DFT results

cubic Ag [Fm-3m], +1.5% biaxial strain in the (110) plane
functional: SCC-DFTB (tight binding)
near-Fermi-level density of states (DOS, window half-width ≈ 0.2 eV): 0.339 states/eV per atom
⟨vF⟩: 11.66 10⁵ m/s
elastic strain energy: 2.857 meV per atom
half-trace of the in-plane stress tensor (compression negative): 1.632 GPa